Simulation summary

L21 TmPd₂In by OFR2 -> near-Fermi-level density of states (DOS, window half-width ≈ 0.4 eV) 1.496 states/eV per atom, spin polarisation near the Fermi level -67.18 %, largest local spin magnetic moment μ_spin 1.513 μ_B
orthorhombic VMo₂TaS₈ (Pmm2), neutral Va_Mo (site 1 of 2), 24-atom cell by HISS -> total magnetization of the cell 0.001 μ_B, largest local spin magnetic moment μ_spin 1.089 μ_B